Calculated properties

Crystal & Symmetry & Theory & Result & observed \\
\hline
CuGaMnNi3 & C2, No. 5 & r2SCAN & theoretical density 8.70 g cm⁻³; cohesive energy 4.17 eV/atom; D(E_F) 0.409 per eV per atom & - \\
BaO6Ra2W & C2/m, No. 12 & r2SCAN & theoretical density 8.23 g cm⁻³; cohesive energy 5.85 eV/atom & - \\
Na5Ag3F8 & R-3m & r2SCAN & theoretical density 4.64 g cm⁻³; formation energy with respect to competing phases 18 meV per atom; cohesive energy 3.58 eV/atom & - \\
NiSb2Sc2 & I-42d, No. 122 & PBE & theoretical density 5.91 g cm⁻³; formation energy with respect to competing phases 44 meV per atom; cohesive energy 4.55 eV/atom; D(E_F) 0.22 per eV per atom & - \\
mercuric fluoride & Fm-3m, No. 225 & r2SCAN & theoretical density 9.28 g cm⁻³; formation energy with respect to competing phases -220 meV per atom; cohesive energy 2.35 eV/atom & cohesive energy 2.25 eV per atom (heats of formation) \\
B2GeO5 & P-42_1m, No. 113 & PBE & theoretical density 2.05 g cm⁻³; formation energy with respect to competing phases 100 meV per atom; cohesive energy 5.97 eV/atom & - \\
Zr2FeP2 & C2/m & r2SCAN & theoretical density 6.17 g cm⁻³; cohesive energy 5.73 eV/atom; D(E_F) 0.202 per eV per atom & - \\
GdMn2O5Ra & P4/mmm, No. 123 & r2SCAN & theoretical density 7.93 g cm⁻³; formation energy with respect to competing phases -54 meV per atom; cohesive energy 5.65 eV/atom; D(E_F) 0.09 per eV per atom & - \\